Simulation summary

Task: estimate the B3LYP result for Ga3AlP2Sb2 (Cmm2).
Answer: lowest optical phonon at the zone centre (negative if imaginary) 76.67 cm⁻¹

Task: estimate the rVV10 result for HgCdTe2 (P3m1).
Answer: lowest optical phonon at the zone centre (negative if imaginary) -40.13 cm⁻¹

Q: What does r²SCAN give for Pt<sub>5</sub>Ti (No. 65) (on the lattice of TiRu5)?
A: The lowest optical phonon at the zone centre (negative if imaginary) is 104.7 cm⁻¹.

Q: What does HSE give for Ag<sub>2</sub>AsGaO<sub>4</sub> (No. 164)?
A: The lowest optical phonon at the zone centre (negative if imaginary) is -213.0 cm⁻¹.

Task: estimate the vdW-DF3-opt1 result for In<sub>2</sub>Se<sub>4</sub>Zn (No. 111).
Answer: lowest optical phonon at the zone centre (negative if imaginary) 52.24 cm⁻¹

Task: estimate the SevenNet-0 (machine-learned potential) result for C<sub>3</sub>TiZr<sub>5</sub> (No. 146).
Answer: lowest optical phonon at the zone centre (negative if imaginary) 150.6 cm⁻¹

Q: What does PET-OMat-S (machine-learned potential) give for ordered TaSi<sub>1.5</sub>Ge<sub>0.5</sub>C<sub>2</sub> (No. 119)?
A: The lowest optical phonon at the zone centre (negative if imaginary) is 49.55 cm⁻¹.

Q: What does HISS give for AlMnW (No. 107)?
A: The lowest optical phonon at the zone centre (negative if imaginary) is 236.7 cm⁻¹.